At the PBE+D3(BJ) level, a neutral hydrogen interstitial in niobium diselenide (P63/mmc, No. 194) (24 atoms/cell) shows a maximum host-atom displacement Δr_max of 0.062 Å.
According to DFT (PBE), the (11-20) surface of TaNbC (P3m1) (6.2 Å film) (remark: doubtful: it includes the strain energy of another functional's geometry) has a surface energy σ of 3.5 J m⁻².